First-principles data

PBEsol gives manganese disulphide (Pnma) (ε_biax = -0.8% in the (001) plane) a magnetic moment of 0.00 μB/atom. PBEsol gives LiAg3Ir2O6 (C2/m) (under uniaxial strain of -2% in the [010] direction) a magnetic moment of 0.16 μB/atom.